We ran HSE06 on r2SCAN geometries on InP (space group F-43m) doped with Ga to 1.2×10²¹ cm⁻³ (6.25% substitution of In) (neutral dopant repeated periodically, cell clamped at the dopant-free r2SCAN+rVV10 lattice, SO coupling ignored) (remark: not checked against measurements) and found that its scattering potential of the dopant for conduction electrons (product of cell volume and r.m.s. matrix element, wave vector change 1.07 Å⁻¹, 0.81 eV from the band edge) is 28 eV Å³.